RPBE gives a single Cu adatom at a B step (with a triangular microfacet), with Ta in every second site of its edge, of Cu(111) (remark: the adatom is metastable, as it's lower once it enters or rearranges the surface; the added element's arrangement is assumed) an energy at the step's foot relative to the terrace of -0.773 eV.